compound; symmetry; case; theory; longitudinal speed of sound in a polycrystal [km/s]; transverse speed of sound in a polycrystal [km/s]; elastic Debye temperature [K]
HfFe4Cu; F-43m, No. 216; -; PET-OMat-S (machine-learned potential); 4.901; 2.846; 401.3
Fe2Sn; P-3m1; -; PBEsol; 4.558; 1.954; 271.3
Sc3Hf2TaCo6; Cmmm, No. 65; -; PBEsol; 4.778; 2.464; 334.5
ScIr2Al; Fm-3m, No. 225; using the ScIr2Cd cell parameters; PET-MAD-S 1.6 (machine-learned potential); 4.641; 2.670; 346.6
Rb2CaHgF6; Fm-3m, No. 225; -; PET-MAD-S 1.6 (machine-learned potential); 4.107; 1.987; 253.1
Cr6GaGe; Pm-3; -; MACE-MPA-0 (machine-learned potential); 6.980; 4.068; 585.2
Sr2CuSb; Fm-3m; -; PET-OMat-S (machine-learned potential); 3.458; 1.974; 209.1
cubic antiperovskite Ca3SnO; -; -; SevenNet-0 (machine-learned potential); 5.025; 2.861; 334.3